Simulation summary

| crystal | symmetry | system | functional | remark | result |
|---|---|---|---|---|---|
| CuCo2Nb | Fm-3m, #225 | -0.75% biaxial strain in the (001) plane | r2SCAN | - | DOS within ~0.2 eV of EF 0.331 states/eV per atom; Fermi-surface average of vF 3.441 10⁵ m/s; energy relative to the unstrained structure 0.422 meV/atom; mean biaxial stress (tension positive) -0.717 GPa |
| Pd2SrRaO6 | P3m1, #156 | - | PET-MAD-S 1.6 (machine-learned potential) | - | modulus of rigidity (Hill average) 31.50 GPa; Young's modulus (Voigt–Reuss–Hill average) 82.79 GPa; frequency of the highest optical mode at Γ in the computed cell 605.0 1/cm; Poisson's ratio νH in the Hill approximation 0.314 |
| Co2AlSi | P4/mmm | - | r2SCAN | - | density 6.637 g/cm³; mean NN distance 2.413 Å; mean Si–neighbor distance (8 nearest neighbors) 2.413 Å; mean Al–neighbor distance (8 nearest neighbors) 2.413 Å |
| CuZn3 | P6_3/mmc, #194 | - | PBEsol | - | phonon-limited basal-plane resistivity at 300 K 3.804 micro-ohm cm; c-axis electron-phonon resistivity at 300 K 3.575 micro-ohm cm; λep 0.270; electron mean free path at 300 K 23.05 nm |
| CaPb4Te5 | I4/mmm, #139 | - | PBEsol | without LO-TO splitting | top zone-centre optical mode 163 1/cm |
| CaCsSb | P4/nmm, #129 | - | SCAN | - | calculated Eg (direct) 2.167 eV |
| TaSrN2 | R-3m, #166 | - | r2SCAN+D3(BJ) | - | mean atomic volume 13.0 Å³ per atom |
| Li4OI2 | I4/mmm, #139 | on the lattice of Li4OBr2 | r2SCAN | without LO-TO splitting | top zone-centre optical mode 619 1/cm |
| Be2Li3NaS4 | Cm, #8 | at 8 GPa | PET-OMAD-S (machine-learned potential) | without LO-TO splitting | top zone-centre optical mode 666 1/cm |
| InCoPtSc | F-43m, #216 | - | PET-OMat-S (machine-learned potential) | - | mean atomic volume 16.7 Å³ per atom |
| TaTi2MoP4 | Pmm2 | - | PBEsol | - | minimum optical phonon frequency ω_min at the Γ point (imaginary modes negative) 80.18 1/cm |
| Al7GaN4As4 | R3m, #160 | - | r2SCAN | - | calculated band gap Eg 0.00 eV |
| AgF3 | P6_322, #182 | on the lattice of CuF3 | PBEsol | - | calculated band gap Eg 0.00 eV |
| SiSn | P-4m2, #115 | - | SCAN | - | calculated band gap Eg 0.00 eV |
| Al3RhNiNb | I4/mmm, #139 | - | LDA | - | DOS within ~0.4 eV of EF 0.509 states/eV per atom; excess enthalpy over a mechanical mixture of P4/mmm NbNi2Al3 and P4/mmm NbRh2Al3 35.19 meV/atom |
| ZnMgLi2N2 | R3m, #160 | - | HSE06 | - | calculated band gap Eg 2.56 eV |
| Th2NiMgN4 | Pmm2, #25 | - | HSE06 | doubtful | calculated band gap Eg 0.85 eV |
| IrVSi | F-43m, #216 | - | RPA@r2SCAN | - | ΔEf -0.59 eV per atom |
| Zn2Cd3MgSe6 | P3m1, #156 | +0.8% biaxial strain in the (11-20) plane | HSE06 | - | minimum optical phonon frequency ω_min at the Γ point (imaginary modes negative) 24.51 1/cm |
| AlCoPt2 | P4/mmm, #123 | - | optB86b-vdW | - | ΔEf -0.55 eV per atom |
| SnSiGe2 | P3m1, #156 | +4.5% uniaxial strain along [1-100] | r2SCAN | - | energy relative to the unstrained structure 16.70 meV/atom; σ (uniaxial, tension positive) 4.741 GPa |
| AlGa2SbTe3 | Cm, #8 | on the lattice of Ga2AlAsTe3 | r2SCAN | without LO-TO splitting | top zone-centre optical mode 381 1/cm |
| Zn2AuZr | Fm-3m, #225 | on the lattice of TiAuZn2 | PBEsol | - | calculated band gap Eg 0.00 eV |
| ZnInGaTe4 | I-4 | - | PBEsol | - | mean atomic volume 31.0 Å³ per atom |
| TiAlO3 | R-3 | on the lattice of TiRuO3 | r2SCAN | - | DOS within ~0.2 eV of EF 0.263 states/eV per atom; spin polarisation in the vicinity of the Fermi level 100 %; largest local magnetic moment (spin contribution) 0.763 μB |
| GaNaSe2O8 | C2/m, #12 | - | PBEsol | - | ε(0) 8.7 |
| LuZnAsO | R-3m | - | MACE-MPA-0 (machine-learned potential) | - | elastic tensor component C44 47.09 GPa; Poisson's ratio νH in the Hill approximation 0.320; longitudinal wave speed cL in a polycrystal 4.411 km s⁻¹; vt (polycrystal) 2.268 km s⁻¹; Debye temperature from elastic wave velocities 293.7 K |
| PtTe | R-3m, #166 | - | SCAN+rVV10 | - | DOS within ~0.2 eV of EF 0.413 states/eV per atom; Fermi-surface average of vF 8.681 10⁵ m/s |
| AuKI2 | P6_3/mmc, #194 | - | PBEsol | - | ΔEf -0.81 eV per atom |
| Bi4Te3 | R-3m | - | GFN1-xTB (tight binding) | without LO-TO splitting | top zone-centre optical mode 186 1/cm |
| MnPb | P213 | - | r2SCAN | - | minimum optical phonon frequency ω_min at the Γ point (imaginary modes negative) 20.11 1/cm |
| ZrTa2Si2C5 | P3m1, #156 | on the lattice of Ta2TiSi2C5 | r2SCAN | - | mean NN distance 1.964 Å; average of the 4 shortest interatomic distances from the Zr site 2.103 Å |